DFT results

ordered Hf0.5Ti0.5N (I4_1/amd) / PBEsol / V/N: 10.5 A^3/atom
Li2MgPd2 (R-3m) / rev-vdW-DF2 / V/N: 15.0 A^3/atom